Computed values

Task: estimate the DFT (PBE) result for ordered TiSi<sub>0.5</sub>Ge<sub>0.5</sub> (space group Pmmm, orthorhombic) (+1.5% equibiaxial strain in (001)).
Answer: volume 15.8 Å^3/atom

Task: estimate the MS2 result for a 2D form of ordered Hg<sub>0.5</sub>Zn<sub>0.5</sub>Br<sub>2</sub> (in the unit cell of CdZnBr<sub>4</sub>).
Answer: electron affinity (EA) 4.57 eV

Q: What does PBE+D3(BJ) give for ordered Ga<sub>0.5</sub>Al<sub>0.5</sub>As (space group P3m1, trigonal) (-0.8% equibiaxial strain in (0001))?
A: The minimum optical phonon frequency ω<sub>min</sub> at the Γ point (imaginary modes negative) is 60.68 cm^-1.

Q: What does DFT (PBE) give for IrPt<sub>3</sub>Si<sub>4</sub> (space group Pm, monoclinic) (uniaxial strain ∥ [001]: -1%)?
A: The mean density of states in a window of roughly ±0.2 eV centred on E<sub>F</sub> is 0.240 states/eV per atom, the energy relative to the unstrained structure is 1.037 meV atom⁻¹ and the uniaxial stress (tension positive) is -2.147 GPa.